orthorhombic LaYAu₂Ge₂ [Imm2, #44] | HSE06 (remark: doubtful: it includes the strain energy of another functional's geometry) | energy of mixing from LaAuGe and YAuGe in the P63/mmc structure 13.89 meV/atom
Ti3Mo2Pt [Cmmm], (010) surface, 6.6 Å film | GGA-PBEsol | surface energy 2.35 J/m2
cubic Ba₄MgCd₃ [Im3̄m, #229] | PET-OMat-S (machine-learned potential) | bulk modulus 18 GPa
tetragonal TiV₅W₂ [I4/mmm, #139], Hf_{Ti} defect, sublattice concentration 1/4 | GAM | density of states within about 0.4 eV of the Fermi level 1.416 states/eV per atom
orthorhombic AuAg₁₂Sn₃ [Amm2, #38], Zn_{Sn} defect (site 1 of 2), sublattice concentration 1/6 | HSE06 | substitution energy 0.04 eV
triclinic Y₃CuO₆(110) surface [P1̄, #2], 5.8 Å thick layer | SevenNet-l3i5 (machine-learned potential) | surface energy 0.82 J/m2
K2NaMnCl6 [I4/m], Cs substituting for K, 1 in 6 | GW (G0W0 from r²SCAN) (remark: doubtful) | calculated widest gap near the Fermi level 2.732 eV
orthorhombic Pb₂SBr₂ [Cmcm, #63] | r²SCAN+rVV10 | hole mass (harmonic mean over directions) 0.840 m_e